DFT results

Ge₁₀Si₅C (#6), P incorporated on the Ge sublattice (site 3 of 10), 1 in 20 by DFT (r2SCAN) → ΔE_sub -0.09 eV
Ta₃Si (#1), Nb incorporated on the Ta sublattice (4-fold site), 1 in 24 by WC (remark: doubtful: it includes the strain energy of another functional's geometry) → ΔE_sub -0.02 eV
Ba₃W₂O₉ (#167), Sb incorporated on the W sublattice, 1 in 4 by DFT (r2SCAN) → ΔE_sub 6.13 eV
TiSn₃S₈ (#164), N incorporated on the S sublattice (site 3 of 4), 1 in 24 by mBEEF (remark: doubtful: it includes the strain energy of another functional's geometry) → ΔE_sub 2.62 eV
La₂CuGa₄Al₃ (#21), Ni incorporated on the Al sublattice (5-fold site), 1 in 9 by PET-OMat-S (machine-learned potential) → ΔE_sub -0.83 eV
TiV8Mo3 (P3m1), Ta substituting for V (site 1 of 4), 1 in 24 by DFT (r2SCAN) → ΔE_sub 0.56 eV
Nb₄Cr₄CN₃ (#38), O incorporated on the N sublattice (site 2 of 2), 1 in 6 by DFT (LDA) (remark: doubtful: it includes the strain energy of another functional's geometry) → ΔE_sub -1.51 eV
Pb7S2Se3Te2 (P-1), O substituting for Se (site 1 of 2), 1 in 6 by BLYP (remark: doubtful: it includes the strain energy of another functional's geometry) → ΔE_sub -0.78 eV
La₂Rh₃Ge (#194), Al incorporated on the Ge sublattice, 1 in 6 by DFT (r2SCAN) → ΔE_sub -0.18 eV
Mg₂ZnO₃ (#131), Al incorporated on the Zn sublattice, 1 in 8 by OFR2 (remark: doubtful: it includes the strain energy of another functional's geometry) → ΔE_sub -2.62 eV
WMoS₂Te₂, Cl incorporated on the S sublattice (next to 1 Mo and 2 W) in a sheet, 1 in 12 by DFT (r2SCAN) (remark: doubtful) → ΔE_sub 1.01 eV
Hf₄NbC₅ (#166), B incorporated on the C sublattice (site 3 of 3), 1 in 20 by hybrid DFT (HSE06) (remark: doubtful: it includes the strain energy of another functional's geometry) → ΔE_sub 0.49 eV
InAl₃PAs₃ (#25), Ga incorporated on the Al sublattice (site 3 of 3), 1 in 12 by PET-OMAD-S (machine-learned potential) → ΔE_sub 0.32 eV
Ni₃ZnSi₂ (#191), Al incorporated on the Ni sublattice, 1 in 18 by hybrid DFT (HSE06) (remark: doubtful: it includes the strain energy of another functional's geometry) → ΔE_sub 0.59 eV
NbWAl₁₀ (#149), Si incorporated on the Al sublattice (site 2 of 5), 1 in 40 by DFT-PBEsol → ΔE_sub 0.00 eV
Ca₂WO₅ (#5), Ag incorporated on the Ca sublattice, 1 in 8 by hybrid DFT (HSE06) → ΔE_sub 7.45 eV
AuGaTe₂ (#1), Bi incorporated on the Te sublattice (site 1 of 4), 1 in 12 by r²SCAN+SOC (remark: doubtful: it includes the strain energy of another functional's geometry) → ΔE_sub 0.81 eV
ScTiNi₄Al₂ (#123), Cd incorporated on the Al sublattice (14-fold site), 1 in 8 by DFT (LDA) (remark: doubtful: it includes the strain energy of another functional's geometry) → ΔE_sub 1.11 eV
Mg3ZrCu4 (R-3m), Sc substituting for Zr, 1 in 4 by r²SCAN+SOC (remark: doubtful: it includes the strain energy of another functional's geometry) → ΔE_sub -0.25 eV
Cr3Ir (Pm-3n), Ta substituting for Cr, 1 in 24 by DFT-PBEsol → ΔE_sub -0.15 eV
In₃GaAs₄ (#38), Cd incorporated on the In sublattice (site 2 of 4), 1 in 12 by r²SCAN-L (remark: doubtful: it includes the strain energy of another functional's geometry) → ΔE_sub 0.84 eV
Sr3SbO6 (R-3), Y substituting for Sr (site 1 of 2), 1 in 12 by MACE-MPA-0 (machine-learned potential) → ΔE_sub -4.45 eV
NbW₂C₃ (#187), S incorporated on the C sublattice (next to 6 W), 1 in 12 by PET-MAD-S 1.6 (machine-learned potential) → ΔE_sub 0.67 eV
B2 CoGa (Pm-3m), Rh substituting for Ga, 1 in 16 by PET-MAD-S 1.6 (machine-learned potential) → ΔE_sub 1.26 eV